First-principles data

| crystal | space group | case | method | remark | result |
|---|---|---|---|---|---|
| restructured bare (010) surface of β-Ga2O3 following adsorption of 10.2 molecules of HBr per square nanometer | - | 1.37 nm^2 surface supercell | r2SCAN+rVV10 | a rebuilt layer, which a real surface needn't reach | avg. Bader partial charge prior to modification, surface O binding 1 added H -1.28 e; average Bader charge on surface O atoms with 1 added H, after surface modification -1.29 e; initial mean bond distance to back-bonded Ga neighbors, intact bonds, for surface O that takes up 1 added H 1.909 angstrom; mean O–Ga back-bond length after modification, intact back bonds of surface O bonded to 1 added H 1.913 angstrom |
| mono-H-terminated Si(100)-(2×1) (one H bonded to each dimer atom) | - | etch step (*Si)2(*SiH)SiH + F(g) → (*Si)2(*SiH)Si• + HF(g) (F• taking H), 1.18 nm^2 surface supercell | HSE06-D3(BJ)//r2SCAN+rVV10 with a ωB97M-V cluster correction | r2SCAN+rVV10 missed its lab check on barriers; no saddle was found; semilocal DFT tends to lower or remove radicals' barriers | overall activation barrier including product desorption (maximum energy increase from any state to a subsequent one) 0.11 eV |
| 4H-SiC | - | W dopant on a Si site (W_{Si}), 4H polytype, charge +1, spin 1/2, on the quasi-cubic site of Si, about Cs symmetry, nucleus: Si with 4 C at 1.87 to 1.90 Å, 3.09 Å from the atom with the most spin | r2SCAN on HSE06 geometries | - | spin density integrated over the atom's Voronoi cell 0.023 electrons |
| TlMgLi2 | Fm-3m | r2SCAN-optimized geometry | HSE06 | - | resistivity–mean free path product, constant-λ approximation 11.4 ×10⁻¹⁶ Ω m² |
| PH3(ads) on clean Pd(111) | - | non-dissociative adsorption, θ = 0.95 nm⁻² | RPBE | - | shortest interfacial P-Pd bond, adsorbate P to substrate Pd 2.46 angstrom |
| Sn3Lu5 | P63/mcm | r2SCAN-optimized geometry | r2SCAN with spin–orbit coupling + Boltzmann transport with a constant relaxation time | the same calculation in r2SCAN missed its lab check on Hall coefficients for a constant mean free path; may not be converged | ordinary low-field Hall coefficient RH for B ∥ a at 295 K (negative for electrons) -24.2 ×10⁻¹⁰ m³/C; RH (ordinary, B → 0, B ∥ c, T = 295 K, negative if electron-like) -11.3 ×10⁻¹⁰ m³/C; directional mean of the ordinary Hall coefficient for ωcτ ≪ 1 at 295 K (RH < 0 for electrons) -19.9 ×10⁻¹⁰ m³/C |
| bare TiN(100) vs. amorphous SiO2 (4.1 OH nm⁻²) | - | initial uptake of RuO4 after the inhibitor benzotriazole (100 Pa; a full layer wherever it stays), partial pressure of the precursor: 10 Pa | transition-state theory on r2SCAN+rVV10 (no better than guessing on published processes) | this method missed its lab check on sticking probabilities; first steps on ideal surfaces, not a film's selectivity; one patch of a glass that a learned potential made; the limits are for a further step that takes 1 s or no time; the slab has a lower form; this approach missed its lab check on selectivity; uptake on SiO2 may be too low; uptake on TiN(100) is rough | lower-bound log₁₀ uptake-rate ratio, TiN(100)/SiO2, at 150 °C 7.0; lower-bound log₁₀ uptake-rate ratio, TiN(100)/SiO2, at 250 °C 0.9; lower-bound log₁₀ uptake-rate ratio, TiN(100)/SiO2, at 350 °C 0.2; log10(r_TiN(100)/r_SiO2) upper bound (150 °C) 19.1; log10(r_TiN(100)/r_SiO2) upper bound (250 °C) 3.5; log10(r_TiN(100)/r_SiO2) upper bound (350 °C) 4.5 |
| Al2Au | Fm-3m | interstitial F (F_{i}), ground-state site, F source: HF, by-product: H2 | PBEsol on rescaled r2SCAN geometries | not checked against measurements | solution energy E_sol excluding zero-point energy 1.14 eV; solution energy including r2SCAN zero-point energy 1.09 eV |
| reaction SiF3-OSi(CH3)3 + OH⁻ (aqueous Si–O cleavage, cluster model for silylated oxides or low-k films) | - | explicit solvation by 3 further H2O, 1 mol dm⁻³ etchant, by an associative mechanism | LC-ωPBE-D3(BJ)/SMD//B3LYP-D4 | this method missed its lab check; no saddle was found, so a constrained structure stands in for it | G_rel of the Si–O bond-forming, H-transfer transition state TS1 (25 °C, zero at separated reactants) 37.9 kJ/mol |
| beryllium–molybdenum neutral-atom pair in isolation | - | lowest state found, E_int/Vnn, with Vnn the nuclear repulsion energy | scalar-relativistic r2SCAN | not checked against measurements | screening function at an interatomic distance of 0.35 Å 0.148; screening function at an interatomic distance of 0.4 Å 0.119; screening function at an interatomic distance of 0.45 Å 0.0969; screening function at an interatomic distance of 0.5 Å 0.0795; screening function at an interatomic distance of 0.6 Å 0.0553; screening function at an interatomic distance of 0.7 Å 0.0393 |
| SrNiSi3 | I4mm | r2SCAN structure | r2SCAN with spin–orbit coupling + Boltzmann transport with a constant mean free path | the same calculation in r2SCAN missed its lab check | ordinary low-field Hall coefficient RH for B ∥ a at 295 K (negative for electrons) 0.631 ×10⁻¹⁰ m³/C; RH (ordinary, B → 0, B ∥ c, T = 295 K, negative if electron-like) 2.13 ×10⁻¹⁰ m³/C; directional mean of the ordinary Hall coefficient for ωcτ ≪ 1 at 295 K (RH < 0 for electrons) 1.13 ×10⁻¹⁰ m³/C |
| a-InGaO (In:Ga = 1:1) | - | O atom (neighbours In at 2.08 Å (which has 5 O), In at 2.09 Å (5 O), In at 2.14 Å (6 O); 2.43 Å from the defect) at an O vacancy holding one H (charge +1; as H on metal; the missing O was bonded to 3 In and 1 Ga; nearest metals Ga at 1.9 Å, In at 2.2 Å, In at 2.5 Å, In at 2.8 Å and In at 3.2 Å) | HSE06 ΔSCF on r2SCAN geometries | not checked against measurements; a learned potential made the glass; without the cell's charged background, about 0.2 eV higher per unit of positive charge | ΔEB(O 1s) with respect to the pristine-film O average -0.32 eV |